{"compound": "W2GaC", "space_group": "R3m", "method": "HSE06", "calculated band gap [eV]": 0.00}